Formula; Symmetry; Case; Functional; Remark; Result
AuSc18Ga5O36; P-3, No. 147; -; HSE06; -; magnetic moment 0.0 μB/atom
TaAsO5; C2; -; r2SCAN; -; clamped-ion permittivity ε∞ computed with the r2SCAN functional 3.57
Ni3IrGe4; P21/m, No. 11; (012) surface; learned potential, on a structure that it relaxed and DFT didn't; -; "MLIP adsorption energy of H (MLIP-relaxed structure, no DFT relaxation) -0.33 eV; MLIP adsorption energy of S (MLIP-relaxed structure, no DFT relaxation) -1.03 eV; E_ads(H) − E_ads(S) from an MLIP (MLIP-relaxed structure, no DFT relaxation) 0.70 eV"
CsAs3O6; P1, No. 1; -; HSE06; -; magnetic moment 0.0 μB/atom
Ru7IrO16; Immm; (114) surface; r2SCAN; -; workfunction 5.3 eV
Cu16Ta3Nb12WO48; Cm, No. 8; -; r2SCAN; -; volume 14 Å3/atom
Li3Ca2PN4; P21, No. 4; -; r2SCAN; -; volume 11 Å3/atom
W5Si3; P4/nmm, No. 129; -; LDA; -; magnetic moment 0.0 μB/atom
Ni2Pt2H; R-3m, No. 166; -; r2SCAN; -; volume 11 Å3/atom
Y5SnTe4; I4/m, No. 87; -; r2SCAN+rVV10; -; "rigidity modulus 34 GPa; Young's modulus of elasticity 87 GPa"
Na4Sb2O5; P-1, No. 2; ion: O, by: vacancy, directions: 1; r2SCAN (on a learned potential's structures, which DFT didn't relax again where its forces were small, with any size correction from that potential's own relaxations); -; O vacancy migration barrier along the lowest-energy path 0.63 eV
ZnGa2P4H4; I-4, No. 82; carriers: holes; HSE06 with spin-orbit coupling where it matters, averaged at 300 K, over all directions; -; HSE06 mean hole effective mass mh* 0.66 mₑ
CaHg2Cd3F12; Pmm2, No. 25; (110) surface; r2SCAN+rVV10; -; specific surface energy 0.6 J m-2
WRu3; P63/mmc; (0001) surface; r2SCAN; on (0001), O next to W, H to Ru and W; "energy barrier for H2O dissociation from the molecularly adsorbed state (r²SCAN) 0.53 eV; r2SCAN TS energy for H2O dissociation relative to the gas-phase molecule and clean surface -0.06 eV"
SrGeSF; R-3m, No. 166; -; r2SCAN; -; compression modulus 56 GPa
Pt4Ga3Ge4; P63mc; -; r2SCAN; -; volume 18 Å3/atom
PtCuBe4; F-43m; -; r2SCAN; -; compression modulus 178 GPa
CdBeTe2; Cc, No. 9; -; r2SCAN+rVV10; -; volume 28 Å3/atom
La2SbS; R-3m, No. 166; -; r2SCAN+rVV10; -; volume 30 Å3/atom
2H-YCuO2; P63/mmc; (11-20) surface, against: GaAs; band alignment (HSE06, as a correction to r2SCAN+rVV10); -; "E_CBM − E_CBM(GaAs) at the HSE06 level 3.03 eV; hole barrier height Φh from GaAs (HSE06) -0.51 eV; minimum band offset relative to GaAs (HSE06) -0.51 eV"
VCr2C; Cmcm, No. 63; -; r2SCAN; -; "calculated density 7.03 g/cc; formation energy with respect to competing phases 199 meV/atom; energy of cohesion 4.92 eV atom⁻¹; electronic density of states at the Fermi level N(EF) 0.72 per eV per atom"
Sc6Cu17Al7; Fm-3m, No. 225; -; r2SCAN; -; compression modulus 121 GPa
half-Heusler HfIrAs; F-43m; -; HSE06 with spin-orbit coupling; -; "ΔkW of the Weyl points nearest EF (HSE06) 0.00 Å⁻¹; log₁₀(ne/cm⁻³) at room temperature from HSE06 17.9"
BiAs3O6; P-1, No. 2; -; r2SCAN; -; "particle elongation (Gibbs–Wulff construction) 1.51; particle flatness (Wulff model) 5.92; percentage of total facet area from the dominant form in the equilibrium morphology 78 %; formation energy E_f of 5 nm NPs -1.268 eV atom⁻¹"